First-principles data

With DFT-PBEsol, we obtain for the band of the antisymmetric Ge-H stretch of GeH3 bonded to Si (4 modes per cell) at the reacting site after the step Ge2H6(g) → GeH3* + GeH3* (at the two atoms of one dimer (bare Si and bare Si)) on Si(001)-(2×1) slab with the remaining surface sites passivated by hydrogen (2.4 nm² cell) (remark: not checked against measurements; the product may have lower forms) an out-of-plane IR intensity per cell of 19 km/mol.
With r²SCAN+rVV10, we obtain for the band of the C-H stretch of CH2 bonded to C and N (the higher in wavenumber of 2 such; one mode per cell) at the reacting site before the step O-H* + O-Hf(NEtMe)3* → (O)2Hf(NEtMe)2* + HNEtMe (earlier: Hf(NEtMe)4 binds at O-H and loses NEtMe as HNEtMe) on amorphous SiO<sub>2</sub> with 4.1 OH/nm² (1.5 nm² cell) (remark: not checked against measurements; one small patch, and a learned potential made the glass) an out-of-plane IR intensity per cell of 6.7 km/mol.
Calculations on the band of the torsion of OH bonded to Mo (mixed with the bend of OH bonded to two Al; one mode per cell) at the reacting site after the step O-MoF5* + H2O → O-MoF4(OH)* + HF (earlier: MoF6 binds at O-H and loses F as HF) on OH-terminated α-Al<sub>2</sub>O<sub>3</sub>(0001) with 15.3 bridging OH nm⁻² (1.4 nm² cell) with DFT-PBEsol (remark: not checked against measurements; the product may have lower forms; less sure, as it couples to atoms that were held; rough, from few k-points) yield an IR intensity per cell summed over both in-plane directions of 64 km/mol.
With DFT-PBEsol, we obtain for the band of the twist of NH2 bonded to two Si (mixed with the Mo-N stretch of N bonded to Mo and Si; one mode per cell) at the reacting site after the step N-H* + MoCl5 → N-MoCl4* + HCl on β-Si<sub>3</sub>N<sub>4</sub>(0001) with NH<sub>2</sub> and NH coverages of 6.0 and 6.0 nm⁻² (1.5 nm² cell) (remark: not checked against measurements; the product may have lower forms) an out-of-plane IR intensity per cell of 75 km/mol.